Calculations on the Pt-Rh-Cu compound Pt₂RhCu₉ (P4/mmm) with PBEsol yield a density of 11.98 g cm⁻³, an average nearest-neighbor distance of 2.584 Å, an a of 3.666 Å, a c-axis length of 10.99 Å and a Rh-site bond length averaged over the 12 nearest neighbours of 2.582 Å.
Calculations on ordered Mg₀.₇₅Cd₀.₂₅O (Pm3̄m) ((111) in-plane biaxial strain of -0.5%) with PBE yield an atomic volume of 10.8 Å³ per atom.
Calculations on a 2D slab of ordered Ge₀.₅Sn₀.₅O with PBEsol yield a calculated band-gap energy of 2.48 eV.
With PET-OMat-S (machine-learned potential), we obtain for InGaAl8As10 (Cm) a Debye temperature (elastic) of 353.7 K.
Calculations on the In-Sn compound InSn₅ (F222) with PBE yield a formation enthalpy of 0.04 eV atom⁻¹.
With r²SCAN+SOC, we obtain for ordered PtGe₀.₅Si₀.₅ (Pmn2₁) ((010) biaxial strain, ε_∥ = +2%, ε_⊥ = 0) a density of states at the Fermi level of 0.235 states/eV per atom.
With PET-OMAD-S (machine-learned potential), we obtain for tetragonal TlSe (I4/mcm) (remark: without LO-TO splitting) a maximum zone-center phonon frequency (no LO-TO splitting) of 190 1/cm.
Calculations on ordered GeS₀.₈Se₀.₂ (Immm) with LDA yield a formation enthalpy of -0.31 eV atom⁻¹.